Calculated properties

formula & space group & system & functional & remark & result \\
\hline
Ti3CrC & P21/m & - & r2SCAN & - & energy of formation -0.40 eV/atom \\
Co$_{7}$Si & Im$\bar{3}$m & - & r2SCAN & - & largest atomic moment 2.09 μB; magnetisation 1.71 T; size of the spin polarisation at Fermi level 57 %; lead of parallel spins over the best other order 128 meV per magnetic atom \\
VFe$_{2}$S$_{4}$ & C2 & - & HSE06 & - & theoretical band gap 0.89 eV \\
CuCdO2 & I41/a & - & r2SCAN+U & the magnetic order is undecided & largest atomic moment 0.67 μB; magnetisation 0.00 T; lead of parallel spins over the best other order -0.4 meV per magnetic atom \\
CrNCl & Pmmn & - & r2SCAN+rVV10 & - & volume 15.6 Å³/atom \\
CoMg$_{2}$Se$_{3}$ & Cm & - & r2SCAN+rVV10 & - & net moment 0.00 μB/atom \\
CoMnGe$_{2}$ & Pmmm & - & r2SCAN & the magnetic order is undecided & largest atomic moment 3.01 μB; magnetisation 0.29 T; size of the spin polarisation at Fermi level 10 %; lead of parallel spins over the best other order -2 meV per magnetic atom \\
ZnPd$_{5}$CoS$_{2}$ & I$\bar{4}$m2 & (116) surface & r2SCAN & - & surface energy 0.95 J/m2 \\
Cd2SeI2 & Cmc21 & - & r2SCAN+D4 & - & energy of formation -0.72 eV/atom \\
FeP$_{3}$N$_{6}$ & I$\bar{4}$2d & - & r2SCAN+rVV10 & - & theoretical band gap 1.11 eV \\
NiMnTiHfSi$_{2}$ & P31m & (11$\bar{2}$2) surface & r2SCAN+rVV10 & - & surface energy 2.27 J/m2 \\
Bi$_{2}$Sn$_{2}$PbAg & P4bm & no spin & r2SCAN+rVV10 & - & volume 28.5 Å³/atom \\
V3Sn & Pm-3n & - & r2SCAN & - & density 7.10 g/cm³; energy above competing phases -17 meV/atom; cohesive energy 4.47 eV/atom; states at Fermi level 0.18 per eV per atom \\
K4FeTe3 & Pnma & - & r2SCAN & - & volume 41.0 Å³/atom \\
Ir$_{2}$BiO$_{6}$ & P$\bar{3}$1m & - & r2SCAN & - & net moment 0.00 μB/atom \\
Nb3Fe8Zn & R3m & - & r2SCAN & - & energy of formation -0.02 eV/atom \\
B4O5S & P1 & - & HSE06 & - & theoretical least direct gap 5.70 eV \\
BaZrSe$_{3}$ (barium zirconium selenide) & Pnma & (100) surface & r2SCAN+rVV10 & - & surface energy 0.61 J/m2 \\
Sn$_{2}$Al$_{2}$O$_{5}$ & P2$_{1}$ & - & r2SCAN+rVV10 & - & theoretical band gap 2.35 eV \\
Mo$_{2}$O$_{5}$ (dimolybdenum pentoxide) & C2/c & - & r2SCAN+U, by a search for non-collinear orders & - & net moment with spins free to turn 1.00 μB per formula unit \\
Y$_{2}$Si$_{5}$ & C2/m & - & r2SCAN & - & energy of formation -0.36 eV/atom \\
NaMnF3 & Pnma & - & a study of an altermagnet's splitting in HSE06 (with r2SCAN+U's k-mesh correction) & from a coarse k-mesh & mean altermagnetic splitting in HSE06 0.002 eV \\
Co$_{2}$F$_{7}$ & C2/c & - & r2SCAN+U & - & bulk modulus 24 GPa \\
AlMn$_{3}$La$_{3}$SrSi$_{4}$B$_{12}$ & P1 & (010) surface & r2SCAN & - & surface energy 1.54 J/m2 \\
TiPbO$_{4}$ & P2$_{1}$/c & - & r2SCAN+rVV10 & - & density 7.37 g/cm³; energy above competing phases 62 meV/atom; cohesive energy 5.38 eV/atom \\
Zr$_{5}$C$_{4}$Sb & P6$_{3}$/mmc & - & r2SCAN & - & volume 15.0 Å³/atom \\
zinc orthosilicate-III & - & (310) surface & r2SCAN & - & surface energy 0.91 J/m2 \\
V$_{2}$Hf$_{6}$Sr$_{4}$Ba$_{3}$Sb$_{2}$O$_{17}$ & I4/mmm & - & r2SCAN & - & volume 15.7 Å³/atom \\
NbBiSrO$_{5}$ & Pnma & - & r2SCAN+rVV10 & - & density 7.05 g/cm³; energy above competing phases 14 meV/atom; cohesive energy 5.84 eV/atom \\
KBaAs & F-43m & - & r2SCAN & - & bulk modulus 24 GPa \\
KP$_{3}$I$_{4}$ & P2$_{1}$/c & - & HSE06 & - & theoretical least direct gap 2.52 eV; theoretical band gap with spin-orbit coupling 2.41 eV \\
MgAl2Se4 & P-42m & - & r2SCAN+rVV10 & - & volume 24.9 Å³/atom \\